AsTaTe4 (space group Cmmm), at 0.5 GPa; DFT-PBE; DOS near E$_F$ (about ±0.2 eV): 0.398 states/eV per atom